- SrZn in Pnma, (001) surface, 9.3 Å film: HSE06 hybrid DFT (remark: doubtful: it includes the strain energy of another functional's geometry) specific surface energy 0.51 J m-2
- Mg3Ag2Ga9 in C2/m, monoclinic: r2SCAN meta-GGA minimum nearest-neighbour distance 2.495 angstrom
- HfGeO4 in P4/nbm, tetragonal: SevenNet-0 (machine-learned potential) lowest zone-centre optic mode frequency (negative when imaginary) 115.0 cm^-1
- IrRh2In4, (10-11)-oriented film, about 8 Å thick (on the ordered crystal's own axes): PBEsol+DMFT largest lasting magnetic moment of any d shell in the paramagnetic regime 0.084 μB, maximum short-time (τ = 0) d-shell moment 1.134 μB, effective mass enhancement 1.078
- L12 TiCo3 in Pm-3m, cubic: DFT (PBEsol) (remark: doubtful: the cell isn't fully relaxed) near-Fermi-level density of states (DOS, window half-width ≈ 0.4 eV) 1.393 states/eV per atom, spin polarisation near the Fermi level -15.53 %, largest atomic spin magnetic moment 0.309 μB
- ZrSSe in Pmn21, orthorhombic, atomically thin sheet, 5 layers: HSE06+D3 (remark: doubtful: the cell may not be fully relaxed) VBM depth below vacuum 6.39 eV
- YZnGa3 in I4mm, tetragonal, (100) slab, 12.5 Å film: r2SCAN meta-GGA near-Fermi-level density of states (DOS, window half-width ≈ 0.2 eV) 0.253 states/eV per atom
- CdHg3STe3 in Amm2: DFT-LDA theoretical energy gap between occupied and unoccupied states 0.000 eV